Simulation summary

compound, case, functional, remark, activation barrier from the adsorbed reactant [eV]
the reaction RhH(CO)4* → RhH(CO)3* + CO* on Rh(111), -, rev-vdW-DF2, "this method missed its lab check; a bond is so stretched that an adsorbate may be little more than its pieces; the barrier may be far too high, as the path may not begin at the reactant's lowest pose; it probably has a faster way to split", 0.30
reaction cyclo[C(CH2CH3)CH2CH2CHCH]* → EtCpH* + H* on Ru(0001), EtCpH: 1-ethylcyclopentadiene, RPBE//rev-vdW-DF2, -, 0.41